Computed values

Task: estimate the DFT (r2SCAN) result for monoclinic RuPtO$_{4}$(010) (space group P2$_{1}$/c, monoclinic) (6.7 Å film).
Answer: mean nearest-neighbour distance 1.925 Å, vertical distance between the film's topmost and bottommost nuclei 6.428 Å and minimum interatomic distance 1.859 Å

Task: estimate the optB88-vdW result for Ti on a lattice site (TiMo) in body-centered cubic Mo (1 in 32) (remark: doubtful: it includes the strain energy of another functional's geometry).
Answer: ΔE$_{sub}$ -0.97 eV

Task: estimate the TM result for tetragonal MgAg$_{2}$Sn (space group P4/mmm, tetragonal).
Answer: DOS within ~0.4 eV of E$_{F}$ 0.297 states/eV per atom

Q: What does vdW-DF-C09 give for C14 Laves phase ZrRe$_{2}$ (remark: doubtful: it includes the strain energy of another functional's geometry)?
A: The formation energy per atom is -0.35 eV per atom.

Q: What does hybrid DFT (HSE06) give for monoclinic LaAlNb$_{2}$O$_{8}$ (space group P2, monoclinic)?
A: The average bond length from Nb to its 4 closest atoms is 1.916 Å.

Q: What does DFT (LDA) give for tetragonal AlNbO$_{4}$(110) (space group I4$_{1}$md, tetragonal) (9.1 Å film) (remark: doubtful: it includes the strain energy of another functional's geometry)?
A: The E$_{surf}$ is 1.25 J/m2.

Task: estimate the hybrid DFT (HSE06) result for O substituting for S (site 3 of 3) in Cu2SiS3 (space group Fdd2) (1 in 12).
Answer: lattice parameter along the a axis 7.523 Å, lattice constant b 22.78 Å, cell parameter along the c axis 10.01 Å, avg. dopant–NN distance (4 neighbors) 2.347 Å and relative change in volume per atom 0.021 %

Task: estimate the r2SCAN+D4 result for a neutral Cl vacancy in SbTeCl (space group P3m1) (27-atom cell, from the pure elements) (remark: doubtful: it includes the strain energy of another functional's geometry).
Answer: E$_{f}$ 2.16 eV

Q: What does MACE-MPA-0 (machine-learned potential) give for tetragonal Zr$_{2}$PtGa$_{2}$(100) (space group P4/mbm, tetragonal) (16.2 Å film)?
A: The E$_{surf}$ is 1.64 J/m2.

Q: What does HISS+SOC give for orthorhombic Rh$_{2}$B(001) (space group Pnnm, orthorhombic) (4.7 Å film)?
A: The calculated energy band gap is 0.00 eV.

Task: estimate the DFT (PBEsol) result for trigonal La$_{2}$Pd$_{3}$NiGa$_{2}$ (space group P3m1, trigonal).
Answer: DOS within ~0.4 eV of E$_{F}$ 0.587 states/eV per atom

Task: estimate the MACE-MPA-0+D3(BJ) (machine-learned potential) result for orthorhombic Ba$_{2}$MgBi$_{2}$(110) (space group Cmc2$_{1}$, orthorhombic) (4.8 Å film).
Answer: E$_{surf}$ 0.62 J/m2

Task: estimate the hybrid DFT (HSE06) result for a neutral Si vacancy (next to 2 Ir, 5 Ni and 6 Si) in IrNi3Si4 (space group R3) (32-atom cell).
Answer: DOS within ~0.4 eV of E$_{F}$ 0.238 states/eV per atom

Q: What does DFT (r2SCAN) give for a neutral Na vacancy (VNa) in rhombohedral NaSr$_{3}$TaO$_{6}$ (space group R$\bar{3}$c, rhombohedral) (44-atom cell)?
A: The average outward displacement of the defect's nearest neighbors is 0.065 Å and the maximum displacement of a host atom from its unrelaxed position is 0.155 Å.

Task: estimate the r2SCAN+rVV10 result for Au incorporated on the Zn sublattice (AuZn) (site 2 of 6) in rhombohedral MgZn$_{6}$Se$_{5}$Te$_{2}$ (space group R3m, rhombohedral) (1 in 18) (remark: doubtful: the moment doesn't fit the electron count, so bands are partly filled on this k-mesh).
Answer: net magnetic moment of the simulation cell (spin only) 0.556 μB and max. atomic spin moment m$_{s}$ 0.078 μB

Task: estimate the hybrid DFT (HSE06) result for a neutral Sc self-interstitial (Sc$_\text{i}$) in monoclinic Y$_{3}$Sc$_{3}$In$_{2}$N$_{8}$ (space group Pm, monoclinic) (32-atom cell, from the pure elements) (remark: doubtful: it includes the strain energy of another functional's geometry).
Answer: E$_{f}$ 5.20 eV